When Cu$_{2}$GeTe$_{3}$ (space group Imm2) (-1% biaxial strain in the (010) plane) is calculated with PBEsol, the computed band gap is 0.0 eV.
When Sc$_{2}$CaSrSb$_{2}$O$_{2}$ (space group Pmm2) is calculated with r2SCAN+rVV10, the computed band gap is 0.0 eV.
We ran mBJ on yttrium scandium indium nitride (YSc$_{2}$In$_{2}$N$_{5}$) (space group R-3m) and found that its computed band gap is 2.2 eV.
When intermetallic ZrFe$_{4}$Au (space group F-43m) (-0.5% biaxial strain in the (001) plane) is calculated with HSE06, the computed band gap is 0.0 eV.
We ran CAM-B3LYP on SrPb2O2Cl2 (space group C2/m) and found that its computed band gap is 6.2 eV.
We ran HSE06 on eta-Sn$_{4}$Au (space group Ccce) (+1.6% biaxial strain in the (001) plane) and found that its computed band gap is 0.0 eV.
We ran HSE06 on Zn$_{3}$Mg$_{2}$STe$_{4}$ (space group R3m) and found that its computed band gap is 1.6 eV.
When CdHgSb4S8 (space group C2/m) is calculated with rVV10, the computed band gap is 0.7 eV.